{"formula": "orthorhombic ZrGeO4", "sg": "#65", "case": "(001) in-plane biaxial strain of +1.5%", "xc": "WC", "calculated minimum direct band gap [eV]": 1.325}